Computed values

## reactant complex of the gas-phase insertion MoHCp(CO)3 + SiF2 → Mo(SiHF2)Cp(CO)3, calculated as a singlet
ωB97M-V//ωB97X-D3(BJ) results
remark: not checked against measurements
enthalpy at 298 K relative to the separated reactants: -22.9 kJ/mol

## In-Ga-Zn oxide (amorphous, 2:3:1 metal atomic ratio), O atom (bonded to 3 In and 1 Ga; 2.85 Å from the defect) at an O vacancy holding one H (charge -1; as H on metal; the missing O was bonded to 2 In and 2 Ga; nearest metals In at 1.6 Å, In at 2.1 Å, Ga at 2.2 Å, Ga at 2.3 Å and Zn at 3.4 Å)
r2SCAN results
remark: such values missed their lab check; a learned potential made the glass; metals trap two of the electrons, and in HSE06 such forms are almost never as stable as charge +1
quadrupole coupling C_Q of ¹⁷O: 1.41 MHz
field-gradient asymmetry η: 0.40

## surface reaction SiH₂Cl₂* → SiHCl₂* + H* on CoSi (100), Co/Si-terminated, carrying 1.9 Cp per nm² beforehand, supercell area of 1.56 nm²
RPBE//rev-vdW-DF2 results
remark: the clean surface's value is doubtful; the clean surface's cell may differ in width
energy of the transition state less that on the clean surface, both relative to the gas: -0.08 eV

## GaN, Ca_Ga-Hᵢ pair, charge +1, spin 1/2, about C1 symmetry, nucleus: N with 4 Ga at 1.92 to 1.96 Å, 2.92 Å from the atom with the most spin
DD-PBE0 on HSE06 geometries results
isotropic ¹⁴N hyperfine coupling a: 2.84 MHz
axial ¹⁴N hyperfine coupling b (A∥ = a + 2b): 4.07 MHz
quadrupole coupling eQVzz/h of ¹⁴N: 0.41 MHz
net spin on the atom (in its Voronoi cell): 0.073 electrons

## β-Si₃N₄ (P6₃/m), Se_N, charge -2, spin 1/2, on the N site with 3 Si at a mean 1.74 Å, about C1 symmetry, nucleus: Si with 3 N at 1.79 to 1.86 Å, 1 Se at 2.36 Å and 1 Si at 2.45 Å, 2.99 Å from the atom with the most spin
DD-PBE0 on HSE06 geometries results
remark: this charge is never the stable one
net spin on the atom (in its Voronoi cell): 0.104 electrons

## In-Ga-Zn oxide (amorphous, 3:1:2 metal atomic ratio), In atom (bonded to 6 O; 2.72 Å from the defect) at two interstitial H from a split H2 (charge 0; as one H on metal and a hydroxyl; the metals nearest to either H are Zn at 1.6 Å, Zn at 1.9 Å, Ga at 2.3 Å, Zn at 2.5 Å and In at 2.7 Å)
r2SCAN results
remark: not checked against measurements; a learned potential made the glass; includes a lasting rearrangement of the glass; with the core hole its sign may differ
initial-state In 1s binding-energy shift (relative to its element's mean in the defect-free film): -0.08 eV
initial-state In 1s binding-energy shift (relative to the same atom without the defect): 0.39 eV

## amorphous gallium-zinc oxide (1:1 Ga:Zn), Ga atom (bonded to 4 O; 3.92 Å from the defect) at an O vacancy (charge 0; the missing O was bonded to 2 Ga and 1 Zn; nearest metals Ga at 1.4 Å, Zn at 1.8 Å, Ga at 2.0 Å, Zn at 3.1 Å and Zn at 3.2 Å)
r2SCAN results
remark: such values missed their lab check; a learned potential made the glass
quadrupole coupling C_Q of ⁷¹Ga: -13.3 MHz
field-gradient asymmetry η: 0.80

## amorphous indium-gallium oxide (1:1 In:Ga), In atom (bonded to 6 O; 2.91 Å from the defect) at interstitial H (charge +1; as a hydroxyl; nearest metals Ga at 2.5 Å, In at 2.6 Å, In at 2.9 Å, Ga at 3.1 Å and Ga at 3.2 Å)
LAK on r2SCAN geometries results
remark: such values missed their lab check, which had only other elements; a learned potential made the glass
quadrupole coupling C_Q of ¹¹⁵In: -250 MHz

## amorphous indium-gallium oxide (2:1 In:Ga), O atom (bonded to 3 Ga; 3.50 Å from the defect) at interstitial H (charge +1; as a hydroxyl; nearest metals In at 2.4 Å, In at 2.4 Å, In at 3.0 Å, Ga at 3.1 Å and Ga at 3.1 Å)
r2SCAN results
remark: such values missed their lab check; a learned potential made the glass
quadrupole coupling C_Q of ¹⁷O: 7.02 MHz
field-gradient asymmetry η: 0.39

## gaseous InBr3(C2H4), name: tribromo(ethylene)indium
CCSD(T)//ωB97X-D3(BJ) results
remark: not checked against measurements
adiabatic electron affinity (the anion is in loosely held pieces): 2.05 eV
anion vertical detachment energy (the anion is in loosely held pieces): 3.39 eV

## rutile SnO₂, In_Sn-In_Sn pair, charge 0, spin 1, about Cs symmetry, nucleus: In with 6 O at 2.07 to 2.23 Å, part of the defect, 2.23 Å from the atom with the most spin
HSE06 results
remark: the isotropic part lacks core polarization
principal ¹¹⁵In hyperfine value (smallest in size): -30.1 MHz
principal ¹¹⁵In hyperfine value (middle in size): -30.3 MHz
principal ¹¹⁵In hyperfine value (largest in size): -32.4 MHz

## clean AlAs(001) in its c(4×4)-β reconstruction, reaction Al(CH3)3(g) → Al(CH3)2* + CH3* (dissociative adsorption) at the two atoms of one dimer (bare As and bare As), dimer at the middle position of its block, surface cell of 1.28 nm²
r2SCAN+rVV10 results
length of the new Al-As bond in the product: 2.52 Å
length of the new C-As bond in the product: 1.96 Å

## IrO2 (P42/mnm), Ga migration by the interstitial mechanism
optB86b-vdW on r2SCAN geometries results
remark: not checked against measurements
migration barrier (along [001]): 0.27 eV
migration barrier (in all three dimensions): 1.64 eV
solution energy at the highest saddle (against bulk Ga): 2.59 eV

## HfZrO₄ (Pc), Y_Hf-Y_Zr pair, atomically ordered alloy, global-minimum geometry for each charge state q
DD-r2SCAN results
remark: the pair may not be bound; not checked against measurements
lowest principal value of the elastic dipole (positive if it expands the crystal) (charge -2, Fermi level at the valence band top): 14.2 eV
middle principal value of the elastic dipole (positive if it expands the crystal) (charge -2, Fermi level at the valence band top): 21.0 eV
highest principal value of the elastic dipole (positive if it expands the crystal) (charge -2, Fermi level at the valence band top): 28.2 eV

## perovskite BaZrO₃ with Ba partly replaced by 1 Bi and 1 K in 8 formula units, lowest-energy config. found, stress = 0, SG Pm, pseudocubic a ≤ b ≤ c, single domain, 0 K, const. strain
LDA results
remark: the same calculation in r2SCAN+rVV10 missed its lab check; the cell is polar, so this may be a frozen ferroelectric's response
mean static permittivity: 41.6
static permittivity along a: 41.8
static permittivity along b: 43.0
static permittivity along c: 40.0

## TaBr₅* → TaBr₄* + Br* on H-precovered, Al-terminated Al₃Ta(110) (17.2 H/nm²), supercell area of 1.4 nm²
optB88-vdW//rev-vdW-DF2 results
remark: the same calculation in rev-vdW-DF2 missed its lab check on clean surfaces' barriers; the saddle has no imaginary mode on a rigid slab; the surface itself rearranges; the layer rearranges into a higher form than its reference, and a lower one may exist; the search may have missed a lower arrangement of the layer; may include a further rebuilding of the surface; the saddle is mainly another motion than the bond's breaking; it binds differently on the clean surface
energy of the transition state less that on the clean surface, both relative to the gas: 1.01 eV

## Os (P6₃/mmc), C–vacancy complex
r2SCAN results
remark: not checked against measurements
log10 of the vacancies per host atom needed to trap half of the C (100 °C): -25.9
log10 of the vacancies per host atom needed to trap half of the C (400 °C): -14.8
log10 of the vacancies per host atom needed to trap half of the C (800 °C): -9.6

## α-Al2O3 (R-3c), Y on Al's site next to interstitial O, in its lowest form at each charge
HSE06 results
remark: not checked against measurements
relaxation volume (charge 0): 23.0 Å³
slope of the formation energy with tensile biaxial strain in the (001) plane (charge 0): -687 meV/%
slope of the formation energy with tensile strain under uniaxial stress along [100] (charge 0, minimum over orientations): -366 meV/%
slope of the formation energy with tensile strain under uniaxial stress along [100] (charge 0, maximum over orientations): -146 meV/%

## F-terminated m-HfO₂(1̄11) (18.3 F nm⁻²), surface Hf atom (bonded to 3 O and 4 F, and to N of the adsorbate; 2.2 Å below the adsorbate-free surface's top heavy atom) beside intact adsorbed benzotriazole, at a coverage of 0.76/nm²
HSE06 ΔSCF on r2SCAN+rVV10 geometries results
remark: its lab check passed, but had no case like this; the surface is metastable, as it has a lower form; a bond of the surface opens; less sure for a transition metal in a compound
core-level Hf 4f7/2 binding-energy shift (relative to the substrate's own line): 0.74 eV

## the gas-phase silylation MoOF4 + SiHCl3 → MoO(SiCl3)F3 + HF
transition-state theory with Eckart tunneling on ωB97M-V//ωB97X-D3(BJ) (ωB97X-V for some structures) results
remark: not checked against measurements
log10 of the rate constant in cm³ molecule⁻¹ s⁻¹ (100 °C, high-pressure limit): -42.7
log10 of the rate constant in cm³ molecule⁻¹ s⁻¹ (200 °C, high-pressure limit): -36.8
log10 of the rate constant in cm³ molecule⁻¹ s⁻¹ (300 °C, high-pressure limit): -32.9
log10 of the rate constant in cm³ molecule⁻¹ s⁻¹ (400 °C, high-pressure limit): -30.2

## outward diffusion of B at the Al/Co-terminated CoAl(110) surface, 1.5 B atoms/nm², from its most stable site up to 2.15 Å deep to that on the surface
rev-vdW-DF2 + harmonic transition-state theory results
remark: not checked against measurements; run without spin, though it may be magnetic; a host atom moved far off its site
log10 of the rate constant in s⁻¹ (200 °C): 1.4
log10 of the rate constant in s⁻¹ (300 °C): 3.3
log10 of the rate constant in s⁻¹ (400 °C): 4.7

## 2H-WSe₂:Re (P63/mmc, [Re] = 5.0×10²⁰ cm⁻³, 3.12% of W sites), bulk van der Waals crystal, ordered neutral dopants, lattice fixed at undoped-host r2SCAN+rVV10 values, mm2 (C2v) site, without spin-orbit coupling
LAK on r2SCAN+rVV10 geometries results
remark: not checked against measurements; another form is close in energy, and other methods may prefer it
magnetic moment per dopant: 1 μB
magnetic moment on Re: 0.57 μB
magnetic moment on Re's neighbors: 0.06 μB

## Pt2Al3 (P-3m1), free-standing 0.85 nm thick (01-12) film, 12 atomic layers
r2SCAN results
density of states at the Fermi level: 0.348 states/(eV atom)

## bixbyite In₂O₃, Hᵢ-Oᵢ pair, net spin moment: 1 μB for charge 0, 0 μB for charge -1
HISS results
remark: one charge is never the lowest (negative U); the host also self-traps holes; from an extrapolated curve; such barriers missed their lab check, and real ones can be far lower
classical capture barrier from the configuration-coordinate curves (hole capture at charge -1): 0.13 eV

## monoclinic ZrO₂ (P2₁/c), C_O-Ti_Zr pair, +2 charge state, on the oxygen site with 3 zirconium neighbors between 2.05 and 2.16 Å
r2SCAN results
Bader charge of Zr (one atom 2.9 Å from the defect's centre): 2.59 e
Bader charge of O (one atom 3.1 Å from the defect's centre): -1.30 e
Bader charge of O (mean over 2 atoms 3.3 Å from the defect's centre): -1.33 e
Bader charge of Zr (one atom 3.3 Å from the defect's centre): 2.65 e
Bader charge of Zr (one atom 3.4 Å from the defect's centre): 2.68 e
Bader charge of O (mean over 2 atoms 3.4 Å from the defect's centre): -1.31 e

## RhAl (Pm3̄m), Li diffusing by the vacancy mechanism, substitutional on the Al site, paired with an Al vacancy, chemical potentials limited by the elemental phases or spontaneous vacancy formation, competing compounds neglected
PBEsol on r2SCAN geometries results
remark: the same calculation in r2SCAN missed its lab check; may not be converged with the cell's size; diffusion in real samples may be far faster
activation energy of diffusion with equilibrium vacancies (Rh-rich): 2.46 eV
activation energy of diffusion with equilibrium vacancies (Al-rich): 4.40 eV

## (112̄0) 4H-SiC with a nitrided SiO₂ dielectric, Si atom (bonded to 4 C at 1.85 to 1.96 Å; 3.0 Å from the defect's centre; 5.3 Å into the 4H-SiC from the other interface) at interstitial H (charge +1; 7.3 Å into the 4H-SiC from the interface) in a stack
HSE06 ΔSCF results
remark: atoms' shifts narrowly missed their lab check; one small model of the interface; the frozen core made Si's shifts 12% too large in test molecules
core-level Si 2p binding-energy shift (relative to the same atom without the defect): 1.07 eV

## dissociation of adsorbed Si₃H₈ into adsorbed SiH₃SiHSiH₃ and adsorbed H on the Si-terminated (011) surface of PtSi (b < a < c setting) precovered with 5.1 F per nm², supercell area of 1.58 nm²
r2SCAN+rVV10//rev-vdW-DF2 results
remark: the same calculation in rev-vdW-DF2 missed its lab check on clean surfaces' barriers; it binds differently on the clean surface
energy of the transition state less that on the clean surface, both relative to the gas: 0.21 eV

## fivefold site on the (100) surface of ScF₃, reaction Sc(NMe3)2* + 3 F* → Sc vacancy + ScF3(NMe3)2(g) at a top Sc atom (originally bonded to 5 F), 1.62 nm² supercell
rev-vdW-DF2//r2SCAN+rVV10 results
remark: not checked against measurements; a state may be metastable; includes a rearrangement of the surface; the vacancy's form may be peculiar to r2SCAN+rVV10
desorption energy of the etch product: 3.17 eV

## ferroelectric orthorhombic (Pca2_1) ZrO₂ with 3.12% uncompensated oxygen vacancies (per O site), (001) film at +2% biaxial strain, Zr32O62 cell, lowest unconstrained path found for polarization reversal in 32 formula units
HSE06 on r2SCAN+rVV10 geometries results
computed band gap (at the transition state): 2.1 eV

## reaction Rh(EtCp)(cod)* + O* → Rh(cyclo[CH2CH2CHCHCH2CHCHCH])(EtCp)* + OH* on Rh(100), cod: 1,5-cyclooctadiene
rev-vdW-DF2 results
remark: a lower path, on which other bonds change too, may exist
C-H distance in the transition state (breaking bond): 1.53 Å
H-O distance in the transition state (forming bond): 1.13 Å
magnitude of the transition state's imaginary frequency (rigid slab): 983 cm-1
net Bader charge on the adsorbate in the transition state: -0.57 e
zero-point correction to the forward barrier: -0.17 eV

## Ti5Si3 (P63/mcm), Ga migration by the vacancy mechanism, on Ti's site, paired with a vacancy of Ti, rich limits set by the pure elements or spontaneous vacancies, ignoring other compounds
optB86b-vdW on r2SCAN geometries results
remark: the same calculation in r2SCAN missed its lab check; an upper bound; diffusion in real samples may be far faster
activation energy of diffusion with equilibrium vacancies (Ti-rich): 4.93 eV
activation energy of diffusion with equilibrium vacancies (Si-rich): 3.69 eV